Calculated properties

TiN in Fm-3m, I trapped at a vacancy of Ti, I next to 6 N and 4 Ti, including the vacancy's formation, I taken from I2 gas, removed Ti referred to the pure element; r2SCAN+rVV10 on rescaled r2SCAN geometries (remark: not checked against measurements); solution energy without ZPE correction 13.13 eV; solution energy with zero-point vibrational energy (ZPVE) evaluated at the r2SCAN level 13.16 eV
amorphous Si4O5N2, one Xe atom, at one cell's lowest site, centred 2.12 Å from the nearest atom of the undisturbed glass, closest contact Xe to O 3.06 Å; rev-vdW-DF2 on r2SCAN+rVV10 geometries (remark: not checked against measurements; a learned potential made the glass; bonds of the glass change); incorporation energy E_inc (free-gas reference, negative means bound) 0.38 eV
vacuum-separated Hf0.5Zr0.5O2 (100) slab containing 6 cation planes and constructed from the non-centrosymmetric orthorhombic structure (space group Pca2_1), polar axis c, Hf and Zr in alternate planes, 1×2 cell, bare, doped with 2 Y for Hf and 1 O vacancy per 51 Å² cell, dopants in the outermost cation layer at the face with the lower vacuum level before doping; r2SCAN+rVV10 (remark: this method missed its lab check; the doped film is only metastable; the doped film is only metastable with the dopants in the middle); ΔE_seg of Y from the middle of the slab (favorable if < 0) -0.515 eV per Y
amorphous WO3 with 4.1 OH per nm² (a model of tungsten's native oxide), reaction O-[C3H9Si]* + HfCl4 → O-HfCl3* + [C3H9Si]Cl at a full inhibitor layer of (dimethylamino)trimethylsilane (bound by SiMe3(NMe2) + H* → SiC3H9* + C2H7N; 2.7 per nm²), 1.46 nm² cell; ωB97M-V//r2SCAN+rVV10 (remark: not checked against measurements; from a constrained structure, not a true saddle; one patch of a glass that a learned potential made); apparent barrier (transition state vs. separated reactants) 1.33 eV; activation barrier relative to the adsorbed state 1.81 eV
splitting of surface-bound Ta(CH3)3Cl into surface-bound Ta(CH3)2Cl and CH3 on the nitrogen-terminated (10-11) face of the epsilon phase of TaN; rev-vdW-DF2 (remark: this method missed its lab check); activation energy from the adsorbed reactant 0.46 eV
the gas-phase ion-pair formation e⁻ + AsH2(CF3) → AsH(CF3)⁺ (rearranged) + H⁻ + e⁻; PBE0-D3(BJ)//ωB97X-D3(BJ) (remark: not checked against measurements); thermochemical onset at 0 K 11.33 eV
Si(NH2)3(N(CH3)2) + HF → CH3(NHCH3) + SiF(NH2)3 (in water), undissociated molecules at 1 mol/L in pure water, no explicit solvent; ωB97M-V/C-PCM//B3LYP-D4 (remark: checked against only a few measurements); Δ_rG(25 °C) -104.2 kJ/mol
amorphous InGaZnO_x (In/Ga/Zn molar ratio 2/1/1), In atom (with a share of the trapped electrons; neighbours O at 2.10, 2.14 and 2.26 Å; nearest metal Zn at 2.76 Å; 4.51 Å from the defect) at an O vacancy holding one H (charge -1; as H on metal; the missing O was bonded to 2 Ga and 1 Zn; nearest metals Ga at 1.7 Å, Ga at 1.9 Å, Zn at 2.4 Å, Ga at 2.6 Å and Ga at 3.7 Å); HSE06 on r2SCAN geometries (remark: such values missed their lab check, which had only other elements; a learned potential made the glass; the structure isn't a minimum in HSE06; metals trap two of the electrons, and in HSE06 such forms are almost never as stable as charge +1); QCC C_Q for In-115 -348 MHz; η_Q 0.53